SnPt₃La₂Si₄ [P4̄m2], Pt(Si)⁰ (site 2 of 3), 30-atom cell / DFT-r2SCAN / density of states within about 0.4 eV of the Fermi energy: 0.318 states/eV per atom
CuYP [I4₁md], La(Y), 1 in 10 / DFT-PBEsol / density of states within about 0.4 eV of the Fermi energy: 0.434 states/eV per atom